Computed values

Crystal & Symmetry & System & Theory & Remark & Result \\
\hline
PdSi & Pnma & (001)-oriented surface, MnP-type, lattice axes b < a < c, slab thickness 18.4 Å, relaxed 1×1, cut between layers separated by 0.89 Å, Si outermost on each side, Si lying 2.01 Å under the outermost atom & r2SCAN & - & outward displacement from the bulk site 0.06 Å; lateral displacement from the bulk site 0.03 Å; Bader charge 0.70 e; shortest Si-Pd distance 2.415 Å \\
Ir & Fm-3m & step along [1-12] on the (110) surface, unreconstructed, one layer high, from the vicinal (7 5 -1) surface with terraces 6.6 Å wide, mean over the Ir atoms with 11 neighbours within 3.25 Å & PBEsol & - & outward displacement from the bulk site (normal to the vicinal surface) 0.04 Å; mean change in its bond lengths from the bulk -0.4 %; centre of its occupied d states (relative to the Fermi level) -3.70 eV \\
ZrN & Fm-3m & (210)-oriented surface, 15.4 Å slab model cleaved across an interlayer gap of 1.03 Å, relaxed with (1×1) periodicity, each face ending in Zr and N, N atom 1.00 Å deeper than the atom nearest the vacuum & r2SCAN & r2SCAN probably overstates the clean faces' magnetism & outward displacement from the bulk site -0.01 Å; lateral displacement from the bulk site 0.09 Å; Bader charge -1.84 e; shortest N-Zr distance 2.072 Å \\
Co & P6_3/mmc & [-12-10] step (for a miscut toward (0001)) on the (10-11) surface, one-layer step derived from non-reconstructed vicinal (30-34), 14.5 Å terraces capped by a narrowly spaced plane pair, energetically preferred edge termination at the PBEsol level, its lowest-coordination site being Co with 7 nearest neighbors, results for the Co atom having 11 neighbors inside a 2.92 Å radius & PBEsol & - & outward displacement from the bulk site (normal to the vicinal surface) 0.05 Å; mean change in its bond lengths from the bulk -0.2 %; centre of its occupied d states (relative to the Fermi level) -2.12 eV; atomic magnetic moment 1.56 μB \\
V & Im-3m & (110)-oriented surface, slab thickness 16.9 Å, relaxed 1×1 surface cell, interlayer spacing at the cut 2.11 Å, V at a depth of 1.99 Å from the outermost atom & r2SCAN & r2SCAN probably overstates the clean faces' magnetism & outward displacement from the bulk site -0.01 Å; lateral displacement from the bulk site 0.00 Å; Bader charge 0.09 e; shortest V-V distance 2.49 Å; atomic magnetic moment 0.09 μB \\
FeAl & Pm-3m & (211) surface, 16.2 Å slab, relaxed in the 1×1 cell, a cut that shares one atomic plane's atoms between the two sides, with Al outermost on one side and Fe on the other, on the side cut with Al outermost, for the outermost Al atom & r2SCAN & a lower, probably false magnetic state was set aside & outward displacement from the bulk site -0.05 Å; lateral displacement from the bulk site 0.54 Å; Bader charge 1.17 e; shortest Al-Fe distance 2.32 Å \\
LiNbO3 & R3c & (10-11) surface, LiNbO3-type structure, 16.9 Å slab, relaxed in the 1×1 cell, a corrugated cut whose sides interlock by 0.60 Å, with O outermost on both sides, on one of the slab's two faces, for the O atom 0.39 Å below the outermost atom & r2SCAN & may depend on the slab's thickness; the slab may have begun to change phase, so it may depend on the thickness & outward displacement from the bulk site 0.19 Å; lateral displacement from the bulk site 1.15 Å; Bader charge -1.25 e; shortest O-Li distance 1.803 Å \\
ZrAl3 & I4/mmm & (100)-oriented surface, D023 structure, 16.0 Å slab, relaxed in the 1×1 cell, cut between atomic planes 2.00 Å apart, with Zr and Al outermost on both sides, for the Al atom 0.08 Å below the outermost atom & r2SCAN & - & outward displacement from the bulk site 0.07 Å; lateral displacement from the bulk site 0.00 Å; Bader charge -0.55 e; shortest Al-Al distance 2.814 Å \\
Ni2Si & Pnma & (001)-oriented surface, Co2Si-type structure (b < a < c), 21.0 Å slab relaxed in a 1×1 cell, cleaved between atomic planes 0.63 Å apart, Ni-terminated on both sides, Si atom 0.44 Å below the outermost atom & r2SCAN & - & outward displacement from the bulk site 0.04 Å; lateral displacement from the bulk site 0.08 Å; Bader charge 0.47 e; shortest Si-Ni distance 2.246 Å \\
BN & F-43m & (111)-oriented surface, 18.8 Å slab cleaved between layers 1.56 Å apart to expose B and N on opposite faces, positions optimized in the 1×1 cell, uppermost boron atom of the boron face & r2SCAN & may depend on the slab's thickness; the slab has begun to turn into another phase & outward displacement from the bulk site -0.09 Å; lateral displacement from the bulk site 0.00 Å; Bader charge 1.81 e; shortest B-N distance 1.517 Å; atomic magnetic moment 0.37 μB \\
W & Im-3m & [01-1] step (for a miscut toward (111)) on the (211) surface, stepped (855) face without reconstruction, monolayer steps, 11.8 Å terrace width, mean of the 12-coordinate W atoms counting bonds up to 3.28 Å & PBEsol & - & outward displacement from the bulk site (normal to the vicinal surface) 0.01 Å; mean change in its bond lengths from the bulk -1.0 %; centre of its occupied d states (relative to the Fermi level) -2.73 eV \\